{"formula": "Sn3S2Se2Te2", "sg": "P-3m1", "case": "P3m1 ordering, 17% unlike pairs", "xc": "HSE06+D3(BJ)", "remark": "doubtful: it includes the strain energy of another functional's geometry", "E_rel (reference: P3m1 ordering, 33% unlike pairs) [meV per atom]": -0.427}
{"formula": "RuCoFeGe", "sg": "P3m1", "case": "P3m1 ordering, 67% unlike pairs", "xc": "PET-OMat-S (machine-learned potential)", "E_rel (reference: P3m1 ordering, 33% unlike pairs) [meV per atom]": 3.391}
{"formula": "Pt3SeS3Te2", "sg": "P3m1", "case": "P3m1 ordering, 67% unlike pairs", "xc": "PET-OMAD-S (machine-learned potential)", "remark": "doubtful: it includes the strain energy of another functional's geometry", "E_rel (reference: P3m1 ordering, 33% unlike pairs) [meV per atom]": -2.702}
{"formula": "LiGeBiSe3", "sg": "Pm", "xc": "PET-MAD-S 1.6 (machine-learned potential)", "E_rel (reference: P3m1 ordering, 33% unlike pairs) [meV per atom]": 20.86}
{"formula": "Ga3PAsSb", "sg": "P3m1", "case": "P3m1 ordering, 25% unlike pairs", "xc": "HSE06", "remark": "doubtful: it includes the strain energy of another functional's geometry", "E_rel (reference: P3m1 ordering, 33% unlike pairs) [meV per atom]": 0.265}